ωB97M-V without VV10//ωB97X-D3(BJ) run on gaseous AlCp, name: (cyclopentadienyl)aluminium finished: dipole moment μ = 0.86 D
DFT-HSE06 run on O interstitial in 4:1:1 (In:Ga:Zn) amorphous In-Ga-Zn oxide, at a site where it rests at charge 0 as a peroxide ion, with O bonded to In at 2.12 Å, In at 2.29 Å, and O bonded to Ga at 2.07 Å, In at 2.17 Å, In at 2.49 Å, Fermi level at the conduction band minimum, against ½O2 (remark: a learned potential made the glass; not checked against measurements, and a related check on crystals missed; one site in one model; includes a lasting rearrangement of the glass) finished: formation energy of the defect in the -2 charge state = -0.90 eV
DFT-r2SCAN run on oxygen at the asymmetric (9 -5 -4 -3)/(-3 8 -5 -7) grain boundary with 77° misorientation in hexagonal close-packed ruthenium, lowest-energy configuration found, 2.17 solute atoms/nm² (remark: not checked against measurements; the solute changed the boundary's structure) finished: segregation energy per solute, mean, from its most favourable site in bulk Ru (negative if bound) = -2.58 eV
rev-vdW-DF2 run on an adlayer of SiH on Mo(110), 1.12 nm² cell finished: E_f per adsorbate at 14.3 nm⁻² (average, referenced to SiH4(g) and H2(g)) = -1.05 eV